Simulation summary

isolated Hf⁰–Os⁰ atom pair, lowest electronic state found, relative to the separated-atom limit | scalar-relativistic PBE0 (remark: not checked against measurements) | energy relative to the separated atoms at R = 1 Å 263.2 eV
one N atom replacing one O atom in amorphous In-Ga-Zn oxide (In:Ga:Zn atomic ratio 2:1:1), charge +1, as N bonded to an O, with O bonded to Ga at 1.89 Å, In at 2.44 Å, In at 2.65 Å, and N bonded to Ga at 1.90 Å, Ga at 1.96 Å, Zn at 2.10 Å | DFT (r2SCAN) (remark: a learned potential made the glass) | O–N bond distance 1.528 Å | highest local vibrational mode frequency of the defect (harmonic, frozen host) 769 cm-1 | net Bader charge of that oxygen atom -0.90 e | net Bader charge of that nitrogen atom -0.93 e